Simulation summary

## freestanding (110)-oriented rutile SnO2 (P42/mnm) film 6 cation layers thick, 2×1 surface cell, unpassivated surfaces, 2 Ga_Sn and 1 V_O per 43 Å² supercell, dopants in the first (outermost) cation layer
r2SCAN+rVV10 results
remark: not checked against measurements
solution energy (taking up β-Ga2O3 and giving off rutile SnO2): 0.325 eV per Ga
E_vac offset change vs. undoped film (dopant-side face − far face): 0.08 eV

## freestanding (-111)-oriented monoclinic Hf0.5Zr0.5O2 (P21/c) thin film with a thickness of 6 cation layers, Hf and Zr in alternate planes, bare, 2 Ga on Hf sites and 1 O vacancy per 44 Å² cell, dopants in the second cation layer
r2SCAN on r2SCAN+rVV10 geometries results
remark: not checked against measurements; includes a move of the O vacancy to the surface
solution energy per Ga from beta-Ga2O3, precipitating monoclinic HfO2: 1.011 eV per Ga
E_vac offset change vs. undoped film (dopant-side face − far face): -0.05 eV